Task: estimate the DFT-PBEsol result for a (1 1 0)-oriented surface of orthorhombic Cu2SnSSe2 (Cmc2_1, no. 36) (5.9 Å thick).
Answer: ionisation energy 5.08 eV

Q: What does DFT-PBEsol give for a (001) slab of RbNaCdO2 (thickness: approx. 7 Å, indexing: ordered cell, substitution: K for outermost Rb)?
A: The ionisation energy is 3.93 eV.